First-principles data

Within GGA-PBEsol, the (011) facet of Sc$_{6}$CP$_{2}$ in P2$_{1}$/c is found to have a surface energy of 1.43 J/m2.

Within r²SCAN, the (11$\bar{2}$0) facet of LiMg$_{8}$Au$_{6}$ in R$\bar{3}$ is found to have a surface energy of 0.85 J/m2.

The (211) facet of In$_{4}$PbBi$_{3}$ in I4/mcm was studied in r2SCAN+rVV10, where its surface energy equals 0.49 J/m2.

Within r2SCAN+rVV10, the (110) facet of ZrAu in Cmcm is found to have a surface energy of 1.81 J/m2.

The (20$\bar{1}$) facet of Lu$_{2}$ZrO$_{5}$ in C2/m was studied in r²SCAN, where its surface energy equals 0.72 J/m2.

The (20-1) surface of Ti8C2N3 in C2/m was studied in r²SCAN, where its surface energy equals 1.97 J/m2.

The (0001) surface of CsNiAsO4 in R-3 was studied in r2SCAN+U, where its surface energy equals 0.08 J/m2.

The (110) facet of Li$_{2}$PtIn in F$\bar{4}$3m was studied in r2SCAN+rVV10, where its surface energy equals 1.11 J/m2.

Within r²SCAN, the (211) surface of cubic CaTiO3 in Pm-3m (remark: perhaps lowered by a distortion) is found to have a surface energy of 1.10 J/m2.

The (112) facet of TaNi$_{5}$Cu$_{2}$ in I4/mmm (ISPIN = 1) was studied in r²SCAN, where its surface energy equals 2.46 J/m2.

Within r²SCAN, the (101) facet of Ag$_{2}$CdSiO$_{4}$ in I$\bar{4}$ is found to have a surface energy of 0.55 J/m2.

Within r2SCAN+rVV10, the (20$\bar{2}$1) facet of SrPt$_{5}$ in P6/mmm is found to have a surface energy of 1.89 J/m2.

The (110) surface of Cu2CdSiS4 in Pmn21 was studied in r2SCAN+rVV10, where its surface energy equals 0.49 J/m2.

Within r²SCAN, the (10$\bar{1}$3) facet of CaGaGe in P6$_{3}$/mmc is found to have a surface energy of 0.78 J/m2.

Within r2SCAN+rVV10, the (111) surface of SrO3 in Aea2 (remark: may be polar) is found to have a surface energy of 1.02 J/m2.

The (01$\bar{1}$5) facet of HgZnTeSe in R3m was studied in r2SCAN+rVV10, where its surface energy equals 0.46 J/m2.

The (111) facet of Ti$_{4}$ON in Fdd2 was studied in r²SCAN, where its surface energy equals 1.98 J/m2.

Within r²SCAN, the (110) facet of Mg$_{4}$Rh$_{7}$As$_{6}$ in Im$\bar{3}$m is found to have a surface energy of 1.28 J/m2.

the In1 Li1 O4 Pb1 (001) surface in Imma was studied in r²SCAN, where its surface energy equals 0.98 J/m2.

The (311) surface of Ga4As3P in P-43m was studied in r²SCAN, where its surface energy equals 0.95 J/m2.

Within r²SCAN, the (001) surface of MnNi3Ga in C2/c is found to have a surface energy of 1.74 J/m2.

Within r²SCAN, the (3$\bar{1}$$\bar{2}$1) facet of Hf$_{6}$CN$_{2}$ in P$\bar{3}$1m is found to have a surface energy of 2.05 J/m2.

Within GGA-PBEsol, the (0001) surface of Bi6IrO12 in R-3 (remark: perhaps lowered by a distortion) is found to have a surface energy of 0.45 J/m2.

Within r²SCAN, the (0001) facet of YAl$_{3}$Ge$_{3}$ in P6$_{3}$mc is found to have a surface energy of 0.66 J/m2.